Simulation summary

Within MN15-L, a bismuth-on-copper substitution (Bi_{Cu}) (site 1 of 3) in triclinic Cu₂C₃S₃ (P1̄) (25% Bi) is found to have a density of states within about 0.4 eV of the Fermi level of 0.231 states/eV per atom.

Within MS1, a copper-on-nickel substitution (Cu_{Ni}) (site 2 of 3) in tetragonal Ni₆Sb (P4/mmm) (1 in 24) is found to have a density of states within about 0.4 eV of the Fermi level of 0.832 states/eV per atom, a spin polarisation near the Fermi level of -47.88 %, a net spin moment of the cell of 11.13 μB and a largest spin moment on one atom of 0.926 μB.

Within TPSS, tetragonal TiNbRuAl₅ (P4/mmm) is found to have a density of states within about 0.4 eV of the Fermi level of 0.650 states/eV per atom.

tetragonal IrNi₃CuAl₅ (P4mm) was studied in DFT-PBEsol, where its density of states within about 0.4 eV of the Fermi level equals 0.332 states/eV per atom.

An iodine-on-sulfur substitution (I_{S}) (5-fold site) in triclinic CrV₂S₄ (P1̄) (1 in 16) was studied in DFT-PBEsol, where its density of states within about 0.4 eV of the Fermi level equals 0.592 states/eV per atom, its net spin moment of the cell equals 0.074 μB and its largest spin moment on one atom equals 2.054 μB.

tetragonal MgLa₂Au₃Ga₄ (P4̄m2) was studied in HSEsol, where its density of states within about 0.4 eV of the Fermi level equals 0.412 states/eV per atom.

Cd substituting for Al (2-fold site) in RhAl5 (I4/mcm) (1 in 20) was studied in DFT (LDA), where its density of states within about 0.4 eV of the Fermi level equals 0.366 states/eV per atom.

Within r²SCAN+rVV10, monoclinic V₂PdAg (C2/m) is found to have a density of states within about 0.4 eV of the Fermi level of 1.024 states/eV per atom.

Within DFT-PBEsol, Bi substituting for Ca in Ca2CuO3 (Immm) (1 in 10) is found to have a density of states within about 0.4 eV of the Fermi level of 0.180 states/eV per atom.

triclinic Sc₆As₂P₃S (P1̄) was studied in hybrid DFT (HSE06), where its density of states within about 0.4 eV of the Fermi level equals 0.160 states/eV per atom.

A neutral scandium-on-yttrium antisite (Sc_{Y}) in cubic YScAgIn (F4̄3m) (32-atom cell) was studied in DFT-PBEsol, where its density of states within about 0.4 eV of the Fermi level equals 0.869 states/eV per atom.

Within DFT (r2SCAN), a nickel-on-gold substitution (Ni_{Au}) (6-fold site) in cubic YAu₅ (F4̄3m) (20% Ni) is found to have a density of states within about 0.4 eV of the Fermi level of 0.473 states/eV per atom.

Within r²SCAN-L, orthorhombic YPt₂Ge (Pnma) is found to have a density of states within about 0.4 eV of the Fermi level of 0.356 states/eV per atom.

Within r²SCAN+D3(BJ), the neutral niobium vacancy (Vac_{Nb}) (site 4 of 4) in trigonal Nb₄VC₂N₃ (P3m1) (40-atom cell) is found to have a density of states within about 0.4 eV of the Fermi level of 0.397 states/eV per atom.

monoclinic SnSi₈C (Cm) was studied in DFT-PBEsol, where its density of states within about 0.4 eV of the Fermi level equals 0.146 states/eV per atom.

tetragonal Ta₂Ru₃ (I4/mmm) was studied in DFT-PBEsol, where its density of states within about 0.4 eV of the Fermi level equals 0.698 states/eV per atom.

Re substituting for Si in 1T-SiTe2 (P-3m1) (11.1% Re) was studied in optB88-vdW (remark: doubtful: it relaxed to a cell whose proportions differ from the given one's by over 8%), where its density of states within about 0.4 eV of the Fermi level equals 0.568 states/eV per atom.

A gold-on-ruthenium substitution (Au_{Ru}) in rhombohedral Ru₂FeAl (R3̄m) (1 in 16) was studied in DFT (r2SCAN), where its density of states within about 0.4 eV of the Fermi level equals 0.533 states/eV per atom, its net spin moment of the cell equals 0.036 μB and its largest spin moment on one atom equals 3.136 μB.

Within BLYP, a neutral Nb-on-Ti antisite (site 2 of 4) in Ti3NbC2N2 (Pm) (32-atom cell) is found to have a density of states within about 0.4 eV of the Fermi level of 0.368 states/eV per atom.

cubic Sr₂FeNiO₆ (Fm3̄m) was studied in HLE17, where its density of states within about 0.4 eV of the Fermi level equals 0.473 states/eV per atom and its largest spin moment on one atom equals 3.170 μB.

A hafnium-on-tantalum substitution (Hf_{Ta}) (next to 4 Mo and 4 W) in orthorhombic ordered TaW₀.₇₅Mo₀.₂₅ (Pmmm) (1 in 16) was studied in hybrid DFT (HSE06), where its density of states within about 0.4 eV of the Fermi level equals 0.697 states/eV per atom.

Within GAM, tetragonal YZr₂Ga₉ (P4/mmm) (remark: doubtful) is found to have a density of states within about 0.4 eV of the Fermi level of 0.392 states/eV per atom.

Within DFT-PBEsol, a vanadium-on-scandium substitution (3-fold site) in hexagonal Sc₄InN₃ (P6₃/mmc) (1 in 24) is found to have a density of states within about 0.4 eV of the Fermi level of 0.288 states/eV per atom.

Within DFT (r2SCAN), the neutral yttrium vacancy (V_{Y}) (next to 3 In, 3 Sn and 2 Y) in hexagonal Y₁₀In₃Sn₃ (P6̄2m) (32-atom cell) is found to have a density of states within about 0.4 eV of the Fermi level of 0.847 states/eV per atom.